DFT results

r2SCAN meta-GGA run on alpha-germanium, complex of a substitutional Al impurity and a substitutional Bi impurity (Al_Ge–Bi_Ge), at the measured lattice, charge 0, atom: Ge with 1 Al at 2.42 Å and 3 Ge at 2.44 Å, 2.4 Å from the defect finished: ground-state q_Bader(Ge) = -0.51 e, Δq_Bader(Ge) relative to the pristine bulk = -0.51 e
r2SCAN meta-GGA run on NbSi2 (P6222), Re migration by the vacancy mechanism, on Nb's site, paired with a vacancy of Nb (remark: this method missed its lab check) finished: E_a for diffusion at constant c_v = 4.95 eV
r²SCAN on r²SCAN+rVV10 geometries run on 2H-WSe2 (P63/mmc) with a substitutional Cl_Se density of 3.2×10²⁰ cm⁻³ (1% of the Se sublattice), bulk layered material, ordered neutral dopants, lattice constants fixed at pristine r2SCAN+rVV10 values, SOC neglected (remark: the same calculation in HSE06 missed its lab check) finished: rigid-band conductivity effective mass of the pure host at the same free-electron density = 0.544 m_0, unscreened plasma frequency ħω_p (rigid-band model of the undoped host, same electron density) = 0.904 eV
HSE06 on r²SCAN geometries run on a-In–Ga–Zn–O with cation ratio In:Ga:Zn = 1:4:1, O atom (neighbours Ga at 1.86 Å (which has 5 O), Ga at 1.87 Å (5 O), Ga at 1.94 Å (5 O); 2.64 Å from the defect) at an O vacancy (charge 0; the missing O was bonded to 1 In, 1 Ga and 1 Zn; nearest metals In at 2.3 Å, Zn at 2.3 Å, Ga at 2.6 Å, Ga at 2.6 Å and Zn at 3.2 Å) (remark: such values missed their lab check; a learned potential made the glass; it may ionize in a larger cell; includes a lasting rearrangement of the glass; the sign means little, as η is near 1) finished: ¹⁷O NMR quadrupolar coupling parameter C_Q = -3.93 MHz, electric-field-gradient (EFG) asymmetry η = 0.94
HISS run on alpha-alumina (R-3c), oxygen divacancy (V_O–V_O), total magnetic moment 0 μB for q = +2 and 1 μB for q = +1 (remark: such barriers missed their lab check, and real ones can be far lower) finished: classical h⁺ capture barrier (CCD curve crossing, q_initial = +1) = 2.29 eV, Marcus barrier for hole capture in charge state +1 = 2.25 eV
r²SCAN-D4/SMD//B3LYP-D4 run on the aqueous cleavage of the Si-N bond of Si(NH2)2F-NHSiH3 (a cluster model of silicon nitride) by HF2⁻ with NH4⁺, 3 further explicit waters, etchant at 1 mol/L, its parts already together, associative path (remark: this method missed its lab check) finished: ΔG of the reactant complex vs. separated reactants (25 °C) = 12.7 kJ/mol, Gibbs free energy at 25 °C of adduct intermediate Int1 referenced to the infinitely separated reactants = -36.9 kJ/mol, Gibbs energy ΔG of the 2nd intermediate (addition complex) relative to the infinitely separated reactants at 25 °C = -30.8 kJ/mol, free-energy change at 25 °C on going from the isolated reactants to the third transition state (formation of the Si-O bond) = -13.0 kJ/mol, G(INT3, adduct) − G(separated reactants) at 25 °C = -61.5 kJ/mol
HISS run on C dangling bond (backed by three Si, a C adatom on the hollow site) with added H near the interface of SiO2 on the polar faces of 4H-SiC (model 3), 0.4 Å into the a-SiO2 from interface 1, (0001) Si face of 4H-SiC in contact with SiO2 (remark: one site in one model; one charge is only metastable; a lower structure may be missing; the same calculation in HSE06 missed its lab check) finished: trap energy E_T − E_V for the 0/-1 transition, with E_V of 4H-SiC = 3.93 eV
r2SCAN meta-GGA run on titanium-doped GeO2 in the rutile (P42/mnm) structure (Ti on 6.25% of Ge sites, 2.2×10²¹ Ti atoms per cm³), periodic dopants in charge state q = 0, undoped lattice parameters from r2SCAN, w/o SOC (remark: not checked against measurements) finished: centroid of the lowest Ti d-derived conduction-band level above the VBM = 3.37 eV, bottom of the first Ti d level in the conduction band relative to the valence band top = 3.22 eV, top of the lowest Ti d-state band in the conduction band, VBM-referenced = 3.50 eV, occupation of the lowest conduction-band Ti d level = 0.0 %, titanium share of the lowest Ti d band in the conduction band = 81 %
r2SCAN meta-GGA run on a-In–Ga–Zn–O with cation ratio In:Ga:Zn = 2:1:3, 13 O atoms (those within 4 Å of the defect) at an O vacancy (charge 0; the missing O was bonded to 1 In and 3 Zn; nearest metals In at 1.4 Å, Zn at 1.9 Å, Zn at 2.0 Å, Zn at 2.2 Å and Zn at 3.2 Å) (remark: not checked against measurements; a learned potential made the glass) finished: average O 1s XPS binding-energy shift (initial-state approximation, referenced to the same atoms without the defect) = 0.00 eV
ωB97M-V/SMD//B3LYP-D4 run on the aqueous oxidation of the Ge-Ge bond of GeH(GeH3)2-GeH3 (a cluster model of germanium) by H2O2, 3 further explicit waters, etchant at 1 mol/L, one-step oxidation (remark: this method missed its lab check; the change with temperature is unreliable; ωB97M-V's barriers for Ge and SiGe are far above those from measured etch rates) finished: log10 of the reaction rate per bond in 1/s from the Eyring equation at 80 °C with 1 M etchant = -14.6
RPBE//rev-vdW-DF2 run on H loss from adsorbed Ni(CH2CHCH2)2 to give Ni(CH2CHCH2)(CH2CHCH)* and H* on the Al/Ni termination of NiAl(110) after preadsorption of 2.1 CH2CHCH2/nm², slab area 0.94 × 10⁻¹⁴ cm² per cell (remark: any barrier to entering the layer is left out) finished: TS energy vs. gas-phase reactant = 1.60 eV
r2SCAN meta-GGA run on a-In-Zn-O (cation ratio In:Zn = 1:2), O atom (bonded to 1 In and 3 Zn; 3.12 Å from the defect) at an O vacancy holding two H (charge 0; as two H on metals; the missing O was bonded to 2 In and 1 Zn; nearest metals Zn at 1.8 Å, In at 1.9 Å, In at 2.4 Å, In at 3.1 Å and Zn at 3.6 Å) (remark: not checked against measurements; a learned potential made the glass; with the core hole its sign may differ) finished: O 1s binding energy shift without final-state effects, relative to the O average in the defect-free film = -0.10 eV, initial-state contribution to the O 1s binding energy shift, referenced to the same atom with no defect present = 0.03 eV